Calculated properties

With r2SCAN, we obtain for F on O's site next to Zr on Y's site in cubic Y2O3 (Ia-3) (charge 0, on the Y site with 6 O at 2.25 to 2.33 Å) a Bader partial charge q on one oxygen atom lying 4.7 Å from the defect center of -1.46 e, a Bader partial charge q on one oxygen atom lying 4.9 Å from the defect center of -1.46 e, a Bader partial charge q on one yttrium atom lying 4.9 Å from the defect center of 2.11 e and a Bader partial charge q on one oxygen atom lying 5.5 Å from the defect center of -1.46 e.
With r2SCAN, we obtain for the (S$_{O}$–Zr$_{Hf}$) defect complex in monoclinic HfO$_{2}$ (q = 0, 3-fold coordinated O site, host O–Hf bond lengths 2.04–2.14 Å) a Bader partial charge q on one oxygen atom lying 3.2 Å from the defect center of -1.35 e, a Bader partial charge q on one oxygen atom lying 3.3 Å from the defect center of -1.35 e, a Bader partial charge q on one hafnium atom lying 3.5 Å from the defect center of 2.65 e, an average net Bader charge of 2 oxygen atoms at a distance of 3.5 Å from the defect centre of -1.35 e, a Bader partial charge q on one oxygen atom lying 3.7 Å from the defect center of -1.30 e and a Bader partial charge q on one oxygen atom lying 3.8 Å from the defect center of -1.35 e.
With r2SCAN on r2SCAN+rVV10 geometries, we obtain for an O atom (in C4H10AlO; bonded to C and Al, and to Zr of the surface) of the adsorbed product of the step O-H* + AlMe2(OiPr) → O-AlMe(OiPr)* + CH4 on hydroxylated monoclinic ZrO$_{2}$(001) surface (7.5 bridging OH/nm²) (adsorption density 0.93 nm⁻²) (remark: the product may have lower forms) a ground-state Bader charge of O of -1.35 e, an atoms-in-molecules (AIM) charge on O with the core vacancy present and its charge counted of -0.80 e and an adsorbate Bader electron gain in the core-hole state (overstates charge transfer) of 0.19.
Calculations on the (Ga$_{In}$–W$_{In}$) defect complex in bixbyite In$_{2}$O$_{3}$ (q = +3, 6-fold coordinated In site, host In–O bond lengths 2.13–2.23 Å) with r2SCAN yield a Bader partial charge q on one oxygen atom lying 2.9 Å from the defect center of -1.20 e, a Bader partial charge q on one indium atom lying 2.9 Å from the defect center of 1.95 e, a Bader partial charge q on one indium atom lying 3.1 Å from the defect center of 1.94 e, a Bader partial charge q on one oxygen atom lying 3.3 Å from the defect center of -1.30 e, a Bader partial charge q on one oxygen atom lying 3.5 Å from the defect center of -1.19 e and a Bader partial charge q on one oxygen atom lying 3.7 Å from the defect center of -1.28 e.
Calculations on a surface O atom (bonded to 3 Al; 2.5 Å below the adsorbate-free surface's top heavy atom) beside intact adsorbed HfCl4 on hydroxylated α-Al2O3(0001), with 5.1 terminal OH and 5.1 bridging OH per nm² (coverage 0.73 per nm²) with r2SCAN on r2SCAN+rVV10 geometries (remark: a bond of the surface opens) yield a ground-state Bader charge of O of -1.65 e and an atoms-in-molecules (AIM) charge on O with the core vacancy present and its charge counted of -0.93 e.
Calculations on a surface O atom (bonded to H and 2 Zn; donating an H bond to O; 0.1 Å above the adsorbate-free surface's top heavy atom) beside intact adsorbed H2O on ZnO(0001) (wurtzite, hydroxylated, 5.6 bridging OH/nm²) (adsorption density 0.92 nm⁻²) with r2SCAN on r2SCAN+rVV10 geometries (remark: the slab has an unscreened polarization field; a bond of the surface opens) yield a ground-state Bader charge of O of -1.27 e and an atoms-in-molecules (AIM) charge on O with the core vacancy present and its charge counted of -0.82 e.
With r2SCAN on r2SCAN+rVV10 geometries, we obtain for a surface O atom (bonded to Ge, and to Si of the adsorbate; level with the adsorbate-free surface's top heavy atom) beside the adsorbed product of the step O-H* + Si2Cl6 → O-Si(SiCl3)Cl2* + HCl (SiCl3 = trichlorosilyl) on OH/H-terminated Ge(100)-(2×1) (one of each per dimer, all OH on the same side of the dimer row) (adsorption density 0.78 nm⁻²) (remark: the product may have lower forms) a ground-state Bader charge of O of -1.47 e and an atoms-in-molecules (AIM) charge on O with the core vacancy present and its charge counted of -0.87 e.
Calculations on the (Y$_{Zr}$–V$_{O}$) defect complex in ZrSiO$_{4}$ (No. 141) (in the q = -1 charge state) with r2SCAN (remark: the vacancy's electrons may be shared out unevenly) yield a Bader partial charge q on one oxygen atom lying 2.2 Å from the defect center of -1.52 e, a Bader partial charge q on one silicon atom lying 2.4 Å from the defect center of 1.86 e, an average net Bader charge of 2 oxygen atoms at a distance of 2.4 Å from the defect centre of -1.51 e, an average net Bader charge of 2 oxygen atoms at a distance of 2.5 Å from the defect centre of -1.51 e, a Bader partial charge q on one zirconium atom lying 2.9 Å from the defect center of 2.64 e and a Bader partial charge q on one silicon atom lying 3.0 Å from the defect center of 3.19 e.
Calculations on the (P$_{Si}$–V$_{Hf}$) defect complex in hafnon (HfSiO$_{4}$) (in the q = -1 charge state) with r2SCAN yield a q$_{Bader}$(O) at 2.9 Å from the defect centre (mean of 2 atoms, higher-valued of 2 distinct sets there) of -1.42 e, a Bader partial charge q on one silicon atom lying 2.9 Å from the defect center of 3.18 e, a Bader partial charge q on one oxygen atom lying 3.0 Å from the defect center of -1.44 e, a Bader partial charge q on one oxygen atom lying 3.2 Å from the defect center of -0.78 e, a Bader partial charge q on one hafnium atom lying 3.7 Å from the defect center of 2.72 e and a Bader partial charge q on one silicon atom lying 4.0 Å from the defect center of 3.19 e.
With r2SCAN, we obtain for La on Zr's site next to interstitial H in HfZrO4 (Pc) (polar orthorhombic phase, Hf and Zr in alternate (001) planes, charge 0, atom: O with 1 Hf at 2.02 Å, 1 Zr at 2.07 Å and 1 La at 2.21 Å, 2.2 Å from the defect) a ground-state Bader charge of O of -1.31 e and a Δq$_{Bader}$(O) relative to the pristine bulk of 0.01 e.
With r2SCAN on r2SCAN+rVV10 geometries, we obtain for an O atom (in C3H9O5Si; bonded to O and C) of the adsorbed product of the step O-SiMe(OMe)2* + O3 → O-Si(OMe)2(OOOMe)* (earlier: SiMe(OMe)3 binds at O-H and loses OMe as MeOH) on (101) surface of α-cristobalite SiO$_{2}$ with a single-silanol density of 4.9 nm⁻² (adsorption density 0.61 nm⁻²) (remark: the product may have lower forms) a ground-state Bader charge of O of -0.50 e.
Calculations on the (Al$_{La}$–V$_{La}$) defect complex in A-type La$_{2}$O$_{3}$ (in the q = -3 charge state) with r2SCAN yield a Bader partial charge q on one oxygen atom lying 4.3 Å from the defect center of -1.40 e, a Bader partial charge q on one oxygen atom lying 4.4 Å from the defect center of -1.40 e, a Bader partial charge q on one oxygen atom lying 4.6 Å from the defect center of -1.42 e, a Bader partial charge q on one oxygen atom lying 4.8 Å from the defect center of -1.37 e, a Bader partial charge q on one oxygen atom lying 5.2 Å from the defect center of -1.41 e and a Bader partial charge q on one lanthanum atom lying 5.9 Å from the defect center of 2.06 e.